First-principles data

amorphous SiO₂ with 4.1 OH groups/nm², B atom (in BH2; bonded to 2 H, and to O of the surface) of reacted BH3 (split into BH2 (on O) and H (on Si)), coverage 0.69 per nm² by r2SCAN on r2SCAN+rVV10 geometries (remark: one small patch, and a learned potential made the glass; the surface is metastable, as it has a lower form; other products may be lower) => Bader atomic charge q(B) in the electronic ground state 2.02 e, Bader charge of B with the core hole (hole charge included) 0.68 e, number of electrons gained by the adsorbate on core-hole formation from Bader analysis, which overestimates the charge transfer 0.63
reaction [Cr(H₂PO₄)(H₂O)₅]²⁺ ⇌ [Cr(HPO₄)(H₂O)₅]⁺ + H⁺ in aqueous solution, ligand, in any protonation state: phosphate by PBE0-D3(BJ)/SMD//B3LYP-D4 with 12 explicit outer waters (remark: the same calculation in ωB97M-V/SMD missed its lab check; the method's mean absolute error on like measurements is 2.2 log units) => ionisation constant pKa at 25 °C -2.9
gas-phase reaction SnMe3(NEt2) → SnMe2(NEt2) + Me by a collision-limit estimate on ωB97M-V//PBE0-D3(BJ) (remark: not checked against measurements) => log₁₀ of the upper-bound high-pressure-limit rate coefficient in s⁻¹ at 200 °C -12.6, log₁₀ of the upper-bound high-pressure-limit rate coefficient in s⁻¹ at 300 °C -7.2, log₁₀ of the upper-bound high-pressure-limit rate coefficient in s⁻¹ at 400 °C -3.4
Ag (space group Fm-3m), titanium replacing silver at the intrinsic stacking fault on the (111) plane by DFT-r2SCAN (remark: not checked against measurements) => segregation energy at the site closest to the fault plane (negative = bound) 0.050 eV, E_seg at the most stable site near the fault, negative for binding 0.005 eV
Ni(CO)₄ adsorbed on the hydroxylated (0001) surface of α-Al₂O₃, with 15.3 bridging OH groups per nm², coverage 0.73 per nm², intact by HSE06-D3//r2SCAN+rVV10 (remark: not checked against measurements) => adsorption energy (negative if bound) -0.59 eV
CH₃NH₂* → CH₃NH* + H* on C49 TiSi₂(021) (Si-terminated, a < c < b setting) by rev-vdW-DF2 (remark: not checked against measurements) => reaction energy with each species adsorbed separately -0.94 eV
hydrolytic scission of the Si–Si bond of the silicon model cluster Si(OH)₃-SiH₃ in water with assistance from ethylenediamine (EDA), 3 further explicit waters, etchant at 1 mol/L, associative path by ωB97M-V/C-PCM//B3LYP-D4 (remark: this method missed its lab check) => G(TS4) − G(separated reactants) for H transfer at 25 °C 17.6 kJ/mol, Gibbs free energy change from the separated reactants to the product complex at 25 °C -104.7 kJ/mol
β-Si3N4 (space group P63/m), Re on Si's site, net spin 2 μB at charge +1 and 1 μB at charge 0 by DFT-HSE06 => total mass-weighted distortion ΔQ (+1/0) 1.72 amu^½ Å, maximum displacement of any atom between the q = +1 and q = 0 geometries 0.11 Å
amorphous In-Ga-Zn oxide (In:Ga:Zn = 5:1:3), O atom (bonded to 3 In and 1 Zn; 3.13 Å from the defect) at an O vacancy holding one H (charge -1; as H on metal; the missing O was bonded to 1 Ga and 2 Zn; nearest metals Zn at 2.0 Å, Zn at 2.0 Å, Ga at 2.1 Å, In at 2.6 Å and Ga at 3.3 Å) by DFT-r2SCAN (remark: such values missed their lab check; a learned potential made the glass; metals trap two of the electrons, and in HSE06 such forms are almost never as stable as charge +1) => ¹⁷O quadrupolar coupling constant C_Q 2.52 MHz, asymmetry ηQ of the quadrupole coupling tensor 0.34
Σ49 (853)[-111] symmetric tilt grain boundary in fcc Ir by DFT-r2SCAN => largest interstitial void radius, measured to the nearest nucleus 2.25 Å
amorphous HfO₂ with 6.7 OH/nm², (cyclopentadienyl)tris(dimethylamido)hafnium adsorbed on a full inhibitor layer of HCOOH (bound by HCOOH + OH* → CHO2* + H2O; 6.7 per nm²), less one molecule per cell,, 1.19 nm² cell by optB88-vdW//r2SCAN+rVV10 (remark: not checked against measurements; one patch of a glass that a learned potential made) => molecular adsorption energy, E(surface + molecule) − E(surface) − E(molecule) -1.25 eV
h-BN (space group P6₃/mmc), Mo_B by r2SCAN+rVV10 with HSE06 band edges => zero-phonon transition energy for hole capture by the q = 0 defect 2.91 eV, relaxation energy for hole capture in charge state 0 0.85 eV, average phonon energy ⟨ħω⟩ for hole trapping at a defect of charge 0 78 meV, classical barrier height Eb for nonradiative h⁺ capture at q = 0 1.25 eV, PL FWHM (300 K, hole capture, initial charge 0) 0.64 eV
isolated Ag atom on defective free-standing ML 1T-TiS₂ (one V_S, upper S sublayer) by rev-vdW-DF2 on r2SCAN+rVV10 geometries (remark: the same calculation in r2SCAN+rVV10 missed its lab check) => E_sheet + E_free atom − E_sheet+atom at the most stable site 2.16 eV, transition-state energy relative to the isolated atom, for passage through the sheet 0.13 eV, most favourable site energy, adatom on the perfect sheet taken as zero -0.28 eV, energy at the top of the pass-through path measured from the adatom state on the pristine monolayer 2.01 eV
Cu2 cluster adsorbed on clean AlN(10-10), lowest form found, unreacted with the surface by HSE06+D3(BJ)//r2SCAN+rVV10 (remark: the same calculation in r2SCAN+rVV10 missed its lab check; the flat form isn't level) => island binding energy per atom with respect to well-separated adatoms (> 0 if bound) 0.45 eV, energy to remove one atom from the cluster as an isolated adatom 0.90 eV, Eb/n relative to isolated gas-phase atoms (positive = bound) 2.63 eV
InGaZnO₄ in the amorphous phase, Ga atom (neighbours O at 1.79, 1.83 and 1.88 Å; nearest metal Zn at 2.91 Å; 1.81 Å from the defect) at an O vacancy (charge +1; the missing O was bonded to 1 In, 1 Ga and 1 Zn; nearest metals Ga at 1.8 Å, In at 2.1 Å, Zn at 2.7 Å, Zn at 3.0 Å and Ga at 3.4 Å) by DFT-r2SCAN (remark: not checked against measurements; a learned potential made the glass; this method's Ga and In couplings were 30 to 70% too small in two measured radicals; the isotropic part lacks core polarization; this form is never the stable one in HSE06) => ⁶⁹Ga isotropic HFC constant 792 MHz, principal ⁶⁹Ga hyperfine coupling constant of smallest magnitude 748 MHz, intermediate-magnitude principal component of the gallium-69 hyperfine interaction 753 MHz, largest-magnitude ⁶⁹Ga A-tensor principal component 875 MHz
hydroxylated m-ZrO₂(-111) with 4.5 bridging OH/nm², bis(ethylcyclopentadienyl)ruthenium adsorbed, 1.33 nm² cell by transition-state theory on rev-vdW-DF2//r2SCAN+rVV10 (remark: not checked against measurements) => Arrhenius activation energy Ea,des for desorption of the intact molecule, T = 250 °C 0.76 eV, 150 °C rate constant for desorption as the intact molecule, as log10(k/s⁻¹) 8.7, 250 °C rate constant for desorption as the intact molecule, as log10(k/s⁻¹) 10.5, 350 °C rate constant for desorption as the intact molecule, as log10(k/s⁻¹) 11.6, 450 °C rate constant for desorption as the intact molecule, as log10(k/s⁻¹) 12.4
a 6-atom Sn cluster on bare cubic TaN(100), distorted, lowest heaped or upright form by DFT-PBEsol (remark: a soft, vacancy-free slab, unlike the real crystal) => r_min(Sn-Sn) within the cluster 2.93 Å, minimum distance to surface N atoms 2.76 Å, total Bader charge of the cluster -0.60 e, Σm_Hirshfeld over the cluster atoms (spin only) 0.0 μ_B, binding energy of the cluster to the surface, relative to the free cluster in the same frozen geometry (positive if bound) 6.23 eV
gas-phase reaction e + MoH(CO)₃ → Mo(CO)₃ + H⁺ + 2e by r2SCAN-D4//ωB97X-D3(BJ) (remark: not checked against measurements) => thermochemical reaction threshold ΔE(0 K) 15.32 eV
reaction AlH(EtCp)* → AlH* + (EtCp)* on Al/Ir-terminated IrAl(110) by optB88-vdW//rev-vdW-DF2 (remark: the same calculation in rev-vdW-DF2 missed its lab check) => energy barrier for the surface reaction from the adsorbed initial state 0.34 eV
Si-I, Fᵢ-B_Si, charge 0, C1 but nearly Cs symmetry, local vibrational mode: the 2nd highest of 4, shared by the defect's B and F by PBEsol at r2SCAN's lattice => harmonic vibrational frequency (64-site supercell, single k-point) 628 cm⁻¹
cubic diamond (C), Gd_C, charge -1, no free-carrier scattering by HSE06 (partly with r2SCAN force constants) + T-matrix and Boltzmann transport (remark: the same calculation in r2SCAN missed its lab check on dopants that give free carriers; from a small supercell, whose images affect the defect strongly) => number density of defects degrading the 300 K lattice thermal conductivity by 10% 5.1e+17 per cm³, number density of defects degrading the 300 K lattice thermal conductivity by 50% 1.3e+19 per cm³
intermediate in the gas-phase exchange of ligands between MoCl₅ and BH₃ to give MoHCl₄ and BH₂Cl, doublet, with both the old and the new bonds by ωB97X-D3(BJ) => separation of the boron and chlorine atoms between which the reaction forms a bond 1.86 Å, Mayer bond order of the new B–Cl bond made by the reaction 0.84
gaseous OCH3, name: methoxy radical by ωB97M-V without VV10//ωB97X-D3(BJ) => electric dipole moment 2.03 D
bare NiSi(010), in the setting Pnma, whose b is the shortest axis, F atom (bonded to Mo, and to Ni of the surface) of intact adsorbed MoF6, coverage 0.89 per nm² by r2SCAN ΔSCF on r2SCAN+rVV10 geometries (remark: its lab check passed, but had no case like this; the thin slab distorts; the surface is metastable, as it has a lower form; partly dissociated, with a bond stretched by over 18%; at best metastable, as a reacted form is lower) => Fermi-referenced F 1s XPS binding energy calibrated to a single measured peak 684.32 eV